Computed values

formula	system	method	remark	result
Se-for-N substitution at a threefold N bonded to two Ga and one Al, close to the interface between SiO2 and the polar faces of Al0.25Ga0.75N	1.1 Å into the Al0.25Ga0.75N from interface 2, the N face, (000-1), of Al0.25Ga0.75N against SiO2	DFT-HSE06	one site in one model	net spin moment (charge state 0) 0.00 μB; length of the Se atom's shortest bond, to Ga (charge state 0) 2.321 Å; intrinsic atomic orbital (IAO) charge of the Se atom (charge state 0) -0.04 e
reaction HCHO* → HCO* + H* on Ru(0001) precovered with 1.3 hfac per nm²	1.59 nm² cell, hfac: hexafluoroacetylacetonate	r2SCAN+rVV10//rev-vdW-DF2	the same calculation in rev-vdW-DF2 missed its lab check on clean surfaces' barriers	activation barrier from the adsorbed reactant 0.10 eV; reverse activation barrier from the separately adsorbed products 0.54 eV